Computed values

- ZrCoNiZn [F-43m]: r²SCAN formation energy -0.26 eV atom⁻¹
- orthorhombic WAlO₄ [Pmmm, orthorhombic]: HSE06 (remark: doubtful: it includes the strain energy of another functional's geometry) formation energy -2.27 eV atom⁻¹